| crystal | symmetry | case | lab value | method | result |
|---|---|---|---|---|---|
| C16H24I4CuN2 | #5 | - | - | PBEsol+SOC | magnetic moment 0.02 Bohr magnetons per atom |
| alpha-B | R-3m | +1.6% biaxial strain in the (11-20) plane | unstrained B (β-rhombohedral, R-3m): hole mass = 1.8 m_e | GGA-PBEsol | orientationally averaged effective hole mass (harmonic average) 0.285 m₀; strain energy per atom 5.028 meV/atom; half-trace of the in-plane stress tensor (compression negative) 8.599 GPa |